| compound | symmetry | case | method | remark | substitution energy E_sub [eV] |
|---|---|---|---|---|---|
| bcc molybdenum | - | point defect Rh_Mo, 1 in every 32 substituted | DFT-r2SCAN | - | 0.51 |
| monoclinic ordered GaTe₀.₅Se₀.₁₂₅S₀.₃₇₅ | Pm, monoclinic | point defect Bi_Te (site 4 of 4), 1 in every 8 substituted | PBEsol+D3(BJ) | doubtful: it includes the strain energy of another functional's geometry | 1.19 |